{"compound": "AgBiCd₂S₄", "space_group": "No. 65", "method": "r2SCAN", "net magnetic moment [μB per atom]": 0.00}